DFT results

* monoclinic AgBrCl (space group Cm), free-standing 2D crystal, 3 layers thick: r²SCAN+D3(BJ) cleaving energy 0.29 J/m2
* triclinic Sn3Se2S4 (space group P-1), free-standing 2D crystal, 2 layers thick: PET-OMat-S+D3(BJ) (machine-learned potential) cleaving energy 0.34 J/m2
* hexagonal NiO2 (space group P63mc), free-standing 2D crystal, 3 layers thick: HSE06+D3 cleaving energy 0.29 J/m2
* monoclinic HfVSnS6 (space group Cm), free-standing 2D crystal, 1L: r²SCAN+rVV10 cleaving energy 0.30 J/m2
* monoclinic Bi5SbS3Te6 (space group Cm), free-standing 2D crystal, 2 layers thick: rVV10 cleaving energy 0.40 J/m2
* Y2GeCl2 (space group R-3m), sheet, 1 layer: rVV10 cleaving energy 0.26 J/m2
* monoclinic IrPS3Se (space group C2/m), free-standing 2D crystal, 1L: HSE06+D3 cleaving energy 0.25 J/m2
* WSTe (space group R3m), sheet, 2 layers: PET-MAD-S 1.6+D3(BJ) (machine-learned potential) cleaving energy 0.38 J/m2
* TaMoReSe6 (space group Cm), sheet, 2 layers: PET-OMAD-S+D3(BJ) (machine-learned potential) cleaving energy 0.89 J/m2
* monoclinic Ti2Sn3S4Se6 (space group Cm), free-standing 2D crystal, 2 layers thick: r²SCAN+D3(BJ) cleaving energy 0.35 J/m2
* monoclinic W2Se3Te (space group P2/m), free-standing 2D crystal, 2 layers thick: r²SCAN+D3(BJ)-ATM cleaving energy 0.34 J/m2
* monoclinic TiMoSe4 (space group Cm), free-standing 2D crystal, 2 layers thick: rVV10 cleaving energy 0.50 J/m2
* NbWS3Se (space group P21/m), sheet, 1 layer: r²SCAN+D3(BJ) cleaving energy 0.47 J/m2
* In2Po5 (space group C2/m), sheet, 2 layers: r²SCAN+D4 cleaving energy 0.29 J/m2
* monoclinic Hf2S3Te (space group C2/m), free-standing 2D crystal, 4 layers thick: r²SCAN+D3(BJ) cleaving energy 0.35 J/m2
* triclinic MgBi2F12 (space group P-1), free-standing 2D crystal, 1L: HSE06+D3 cleaving energy 0.18 J/m2
* trigonal Zr2TiSe6 (space group P-31m), free-standing 2D crystal, 1L: HSE06+D3 cleaving energy 0.26 J/m2
* CdBr2 (space group R-3m), sheet, 2 layers: HSE06+D3 cleaving energy 0.15 J/m2
* HfTa2Te6 (space group C2/m), sheet, 1 layer: optPBE-vdW cleaving energy 0.36 J/m2
* 1T-CaI2, free-standing 2D crystal, 4 layers thick: r²SCAN+D3(BJ) cleaving energy 0.18 J/m2
* monoclinic NbMn2S6 (space group C2/m), free-standing 2D crystal, 1L: rVV10 cleaving energy 0.45 J/m2
* orthorhombic Co2Te2ClBr (space group Pmm2), free-standing 2D crystal, 2 layers thick: rVV10 cleaving energy 0.42 J/m2
* BSe (space group R3m), sheet, 2 layers: MACE-MPA-0+D3(BJ) (machine-learned potential) cleaving energy 0.12 J/m2
* monoclinic GeC (space group P2/m), free-standing 2D crystal, 3 layers thick: r²SCAN+D3(BJ) cleaving energy 0.45 J/m2
* MnSeTe (space group P3m1), sheet, 1 layer: LDA cleaving energy 0.30 J/m2
* orthorhombic AsO2 (space group Pnma), free-standing 2D crystal, 1L: SevenNet-0+D3(BJ) (machine-learned potential) cleaving energy 0.78 J/m2
* monoclinic USeO5 (space group P21/m), free-standing 2D crystal, 1L: rVV10 cleaving energy 0.51 J/m2
* CdI2-type VBr2 (space group P-3m1), free-standing 2D crystal, 2 layers thick: HSE06+D3 (remark: not the ground state) cleaving energy 0.18 J/m2
* orthorhombic InSbSe3 (space group Cmc21), free-standing 2D crystal, 2 layers thick: rVV10 cleaving energy 0.38 J/m2
* monoclinic Ca2CdI6 (space group C2/m), free-standing 2D crystal, 1L: HSE06+D3 cleaving energy 0.11 J/m2
* trigonal TiSn2S6 (space group P-31m), free-standing 2D crystal, 2 layers thick: r²SCAN+D3(BJ) cleaving energy 0.30 J/m2
* triclinic Si2Te2I (space group P-1), free-standing 2D crystal, 2 layers thick: r²SCAN+D3(BJ) cleaving energy 0.19 J/m2